1. orthorhombic Cs$_2$PbCdBr$_3$Cl$_3$ (space group Pmmm, no. 47): SevenNet-0 (machine-learned potential) K$_0$ 25 GPa
2. cubic Cd$_4$S$_3$O (space group Pm$\bar{3}$m, no. 221): RPBE atomic volume 19.9 A^3/atom
3. Hf3Ti2N5 (space group R-3m), C substituting for N (site 2 of 3), 20% C: PBE density of states N(E) averaged over approximately E$_F$ ± 0.4 eV 0.362 states/eV per atom
4. ZrRuP (space group Pnma), (010) surface, 3.9 Å film: PBEsol density of states N(E) averaged over approximately E$_F$ ± 0.2 eV 0.842 states/eV per atom
5. rhombohedral Na$_2$VBiO$_6$ (space group R3, no. 146): PET-MAD-S 1.6 (machine-learned potential) atomic volume 12.7 A^3/atom
6. monoclinic NbSnSe$_2$Te$_2$ (space group P2/m, no. 10): PBE+D3(BJ) atomic volume 26.4 A^3/atom
7. rhombohedral GeCr$_2$SiTe$_6$ (space group R3, no. 146), sheet, 1 monolayer: PBE+D3(BJ) mean nearest-neighbour distance 2.557 Å, vertical distance between the top and bottom atoms 3.459 Å, cell length a 6.769 Å
8. rhombohedral InGaS$_3$ (space group R3c, no. 161), (11$\bar{2}$0)-oriented surface, 12.7 Å thick film: PBEsol electron affinity χ 5.17 eV